Relaxed structures from a DFT study of CH3OH adsorbed on Mo(110) precovered with 5.3 Cl per nm²

They can include metastable forms and reference structures, such as a clean host or a free molecule. Learned potentials proposed many of the starting structures, and made any amorphous part.

A slab (CCl6H4Mo64O), relaxed in rev-vdW-DF2 with the first 32 atoms held:
76
Lattice="10.9074 0 0 -3.6358 10.2836 0 0 0 25" pbc="T T F"
Mo 0 0 6
Mo 2.727 0 6
Mo 5.454 0 6
Mo 8.181 0 6
Mo -0.909 2.571 6
Mo 1.818 2.571 6
Mo 4.545 2.571 6
Mo 7.272 2.571 6
Mo -1.818 5.142 6
Mo 0.909 5.142 6
Mo 3.636 5.142 6
Mo 6.363 5.142 6
Mo -2.727 7.713 6
Mo 0 7.713 6
Mo 2.727 7.713 6
Mo 5.454 7.713 6
Mo 0.909 1.285 8.226
Mo 3.636 1.285 8.226
Mo 6.363 1.285 8.226
Mo 9.089 1.285 8.226
Mo 0 3.856 8.226
Mo 2.727 3.856 8.226
Mo 5.454 3.856 8.226
Mo 8.181 3.856 8.226
Mo -0.909 6.427 8.226
Mo 1.818 6.427 8.226
Mo 4.545 6.427 8.226
Mo 7.272 6.427 8.226
Mo -1.818 8.998 8.226
Mo 0.909 8.998 8.226
Mo 3.636 8.998 8.226
Mo 6.363 8.998 8.226
Mo 7.298 2.573 10.446
Mo 9.089 5.137 10.45
Mo 5.467 7.726 10.441
Mo -0.004 0.01 10.456
Mo -0.904 2.57 10.476
Mo 1.825 2.562 10.466
Mo 4.535 2.561 10.457
Mo 0.918 5.124 10.485
Mo 3.644 5.133 10.47
Mo 6.362 5.141 10.452
Mo -2.724 7.73 10.459
Mo 0.001 7.703 10.472
Mo 2.718 7.712 10.466
Mo -0.897 10.263 10.486
Mo 1.834 10.273 10.475
Mo 4.551 10.282 10.472
Mo 6.4 1.24 12.611
Mo 1.001 1.254 12.629
Mo 3.63 1.325 12.615
Mo 5.495 3.837 12.584
Mo 8.257 3.823 12.645
Mo -0.087 3.952 12.637
Mo -0.844 6.406 12.634
Mo 4.514 6.405 12.571
Mo 7.211 6.395 12.584
Mo 1.801 6.456 12.621
Mo 6.398 8.892 12.647
Mo 3.653 8.986 12.639
Mo -1.938 9.077 12.648
Mo 9.026 1.333 12.677
Mo 2.815 3.776 12.723
Mo 1.001 8.93 12.722
Cl 4.942 0.531 14.576
Cl 1.108 2.932 14.558
Cl 6.942 4.758 14.558
Cl 3.091 5.613 14.562
Cl -0.727 8.076 14.559
Cl 4.98 8.585 14.77
O 9.28 1.192 14.895
H 9.07 0.257 15.15
H 9.184 3.091 15.665
C 8.82 2.091 15.927
H 7.72 2.098 15.972
H 9.246 1.777 16.89

A slab (CCl6H4Mo64O), relaxed in rev-vdW-DF2 with the first 32 atoms held:
76
Lattice="10.9074 0 0 -3.6358 10.2836 0 0 0 25" pbc="T T F"
Mo 0 0 6
Mo 2.727 0 6
Mo 5.454 0 6
Mo 8.181 0 6
Mo -0.909 2.571 6
Mo 1.818 2.571 6
Mo 4.545 2.571 6
Mo 7.272 2.571 6
Mo -1.818 5.142 6
Mo 0.909 5.142 6
Mo 3.636 5.142 6
Mo 6.363 5.142 6
Mo -2.727 7.713 6
Mo 0 7.713 6
Mo 2.727 7.713 6
Mo 5.454 7.713 6
Mo 0.909 1.285 8.226
Mo 3.636 1.285 8.226
Mo 6.363 1.285 8.226
Mo 9.089 1.285 8.226
Mo 0 3.856 8.226
Mo 2.727 3.856 8.226
Mo 5.454 3.856 8.226
Mo 8.181 3.856 8.226
Mo -0.909 6.427 8.226
Mo 1.818 6.427 8.226
Mo 4.545 6.427 8.226
Mo 7.272 6.427 8.226
Mo -1.818 8.998 8.226
Mo 0.909 8.998 8.226
Mo 3.636 8.998 8.226
Mo 6.363 8.998 8.226
Mo 6.365 5.15 10.449
Mo 5.466 7.724 10.449
Mo 10.897 0.008 10.461
Mo -0.909 2.571 10.473
Mo 1.821 2.558 10.456
Mo 4.533 2.572 10.468
Mo 7.27 2.573 10.482
Mo 0.916 5.125 10.481
Mo 3.65 5.14 10.465
Mo 9.088 5.138 10.455
Mo -2.722 7.732 10.456
Mo 0.005 7.708 10.47
Mo 2.729 7.718 10.466
Mo -0.92 10.266 10.453
Mo 1.83 10.281 10.457
Mo 4.548 10.281 10.477
Mo 6.439 1.21 12.642
Mo 1.02 1.265 12.62
Mo 3.659 1.306 12.588
Mo 8.258 3.828 12.639
Mo -0.081 3.938 12.642
Mo -0.84 6.412 12.629
Mo 1.806 6.442 12.621
Mo 4.522 6.381 12.567
Mo 7.212 6.412 12.595
Mo 0.956 8.935 12.63
Mo 6.397 8.885 12.641
Mo -1.925 9.075 12.649
Mo 9.03 1.357 12.694
Mo 2.722 3.848 12.686
Mo 5.444 3.825 12.659
Mo 3.57 9.043 12.666
Cl 5.102 1.996 14.583
Cl 1.126 2.916 14.561
Cl 7.042 4.844 14.57
Cl 3.085 5.632 14.582
Cl -0.622 8.165 14.55
Cl 4.95 8.576 14.74
O 9.318 1.186 14.908
H 9.087 0.255 15.156
H 9.234 3.087 15.675
H 7.785 2.086 16.027
C 8.882 2.086 15.951
H 9.338 1.777 16.902

A slab (CCl6H4Mo64O), relaxed in rev-vdW-DF2 with the first 32 atoms held:
76
Lattice="10.9074 0 0 -3.6358 10.2836 0 0 0 25" pbc="T T F"
Mo 0 0 6
Mo 2.727 0 6
Mo 5.454 0 6
Mo 8.181 0 6
Mo -0.909 2.571 6
Mo 1.818 2.571 6
Mo 4.545 2.571 6
Mo 7.272 2.571 6
Mo -1.818 5.142 6
Mo 0.909 5.142 6
Mo 3.636 5.142 6
Mo 6.363 5.142 6
Mo -2.727 7.713 6
Mo 0 7.713 6
Mo 2.727 7.713 6
Mo 5.454 7.713 6
Mo 0.909 1.285 8.226
Mo 3.636 1.285 8.226
Mo 6.363 1.285 8.226
Mo 9.089 1.285 8.226
Mo 0 3.856 8.226
Mo 2.727 3.856 8.226
Mo 5.454 3.856 8.226
Mo 8.181 3.856 8.226
Mo -0.909 6.427 8.226
Mo 1.818 6.427 8.226
Mo 4.545 6.427 8.226
Mo 7.272 6.427 8.226
Mo -1.818 8.998 8.226
Mo 0.909 8.998 8.226
Mo 3.636 8.998 8.226
Mo 6.363 8.998 8.226
Mo 4.563 2.566 10.407
Mo 0.927 5.146 10.436
Mo 0.012 7.708 10.44
Mo 2.72 7.73 10.442
Mo 2.747 0.007 10.465
Mo -0.905 2.559 10.485
Mo 1.808 2.576 10.487
Mo 7.284 2.55 10.491
Mo -1.81 5.133 10.477
Mo 3.641 5.143 10.475
Mo 6.367 5.13 10.464
Mo -2.719 7.71 10.465
Mo 5.463 7.695 10.492
Mo 1.815 10.28 10.486
Mo 4.545 10.276 10.466
Mo 7.262 10.282 10.459
Mo 2.82 3.816 12.543
Mo 0.91 1.276 12.621
Mo 3.662 1.274 12.641
Mo 6.235 1.373 12.624
Mo 5.512 3.845 12.645
Mo 8.195 3.901 12.606
Mo -0.901 6.393 12.566
Mo 1.775 6.419 12.624
Mo 4.464 6.525 12.605
Mo -1.804 8.913 12.562
Mo 3.699 8.974 12.64
Mo 6.344 9.039 12.617
Mo 9.197 1.201 12.722
Mo 0.022 3.91 12.71
Mo 7.33 6.356 12.748
Mo 0.89 8.916 12.688
Cl 7.404 0.355 14.56
Cl 9.412 3.045 14.581
Cl 1.684 4.733 14.561
Cl 5.641 5.498 14.556
Cl 7.648 8.229 14.566
Cl 2.289 1.185 14.78
O 0.767 9.151 14.928
H 0.076 9.827 15.129
H -0.174 7.447 15.728
H 1.622 7.492 15.776
C 0.708 8.084 15.902
H 0.677 8.52 16.91

A slab (CCl6H4Mo64O), relaxed in rev-vdW-DF2 with the first 32 atoms held:
76
Lattice="10.9074 0 0 -3.6358 10.2836 0 0 0 25" pbc="T T F"
Mo 0 0 6
Mo 2.727 0 6
Mo 5.454 0 6
Mo 8.181 0 6
Mo -0.909 2.571 6
Mo 1.818 2.571 6
Mo 4.545 2.571 6
Mo 7.272 2.571 6
Mo -1.818 5.142 6
Mo 0.909 5.142 6
Mo 3.636 5.142 6
Mo 6.363 5.142 6
Mo -2.727 7.713 6
Mo 0 7.713 6
Mo 2.727 7.713 6
Mo 5.454 7.713 6
Mo 0.909 1.285 8.226
Mo 3.636 1.285 8.226
Mo 6.363 1.285 8.226
Mo 9.089 1.285 8.226
Mo 0 3.856 8.226
Mo 2.727 3.856 8.226
Mo 5.454 3.856 8.226
Mo 8.181 3.856 8.226
Mo -0.909 6.427 8.226
Mo 1.818 6.427 8.226
Mo 4.545 6.427 8.226
Mo 7.272 6.427 8.226
Mo -1.818 8.998 8.226
Mo 0.909 8.998 8.226
Mo 3.636 8.998 8.226
Mo 6.363 8.998 8.226
Mo 1.821 2.55 10.424
Mo 4.53 2.554 10.439
Mo 7.28 2.582 10.433
Mo 2.713 7.707 10.44
Mo 8.171 0.005 10.466
Mo 10.903 0.004 10.469
Mo -0.909 2.575 10.478
Mo 0.907 5.144 10.463
Mo 3.642 5.136 10.45
Mo 6.374 5.139 10.462
Mo 9.087 5.134 10.491
Mo -2.709 7.71 10.469
Mo 0 7.716 10.479
Mo 5.467 7.728 10.45
Mo -0.908 10.279 10.496
Mo 1.823 10.279 10.474
Mo 0.111 3.84 12.53
Mo 6.337 1.289 12.604
Mo 8.97 1.288 12.604
Mo 3.541 1.392 12.632
Mo 5.524 3.848 12.564
Mo 2.801 3.867 12.636
Mo 4.477 6.431 12.596
Mo 7.162 6.438 12.624
Mo 1.797 6.481 12.613
Mo 3.662 8.992 12.622
Mo -1.919 9.051 12.632
Mo 0.967 1.246 12.733
Mo 8.233 3.808 12.743
Mo -0.875 6.41 12.681
Mo 6.438 8.916 12.659
Mo 1.02 8.953 12.703
Cl 4.897 0.594 14.573
Cl -0.925 4.565 14.649
Cl 6.744 4.779 14.573
Cl 3.013 5.541 14.584
Cl -0.722 8.15 14.584
Cl 5.141 9.848 14.559
O 0.502 1.509 14.941
H 0.104 2.4 15.053
H 1.821 0.252 15.884
H 2.33 1.975 15.877
C 1.478 1.287 15.992
H 0.989 1.425 16.966
